According to r2SCAN+SOC, the rubidium lithium lead oxide RbLiPbO3 (P2_1/m) has a valence spin splitting of 0.00 meV, a valence spin splitting coefficient α of 0.00 eV Å, a conduction spin splitting of 0.00 meV and a conduction spin splitting coefficient α of 0.00 eV Å.

According to r²SCAN, the barium aluminum iridium oxide Ba5AlIr2O11 (Pnma) has a shear modulus of 41.7 GPa, a Young's modulus of 108 GPa, a Poisson ratio of 0.30, a density of 7.05 g/cm³, a hydrostatic bulk modulus of 89.0 GPa and a universal anisotropy index of 0.30.

According to r2SCAN+U, CaFeP2O7 (P-1) has an elastic constant (C44) of 31.8 GPa, an elastic constant (C55) of 55.9 GPa, an elastic constant (C66) of 53.1 GPa, an elastic constant (C14) of -4.6 GPa, an elastic constant (C15) of 31.4 GPa and an elastic constant (C16) of -11.6 GPa.

According to r2SCAN+SOC, AuSbF6 (Fm-3m) has a valence spin splitting of 0.00 meV, a valence spin splitting coefficient α of 0.00 eV Å, a conduction spin splitting of 0.00 meV and a conduction spin splitting coefficient α of 0.00 eV Å.

At the r²SCAN level, intermetallic Rh5AuGa4 (P4/mmm) shows a states at Fermi level with spin-orbit coupling of 0.30 per eV per atom.

According to r2SCAN+rVV10, Tl2H2Se (C2/m) has a hole mass (at 7° from c) of 1.1 m_e, a hole mass (at 7° from the normal to the bc plane) of 1.9 m_e and a hole mass (along b) of 2.0 m_e.

At the r2SCAN+rVV10 level, Ag3ReBr8 (C222) shows a field gradient Vzz (Re) of 1.47 ×10²¹ V/m², a field gradient's asymmetry (Re) of 0.81, a quadrupole coupling size (Re) of 69.0 MHz and a highest NQR line (Re) of 18.8 MHz.

According to HSE, HfZr2Co2Pd2As4 (Pm) has a sizes of the largest moments within atomic spheres (Co) of 1.36 μB and a sizes of the largest moments within atomic spheres (Zr) of 0.10 μB.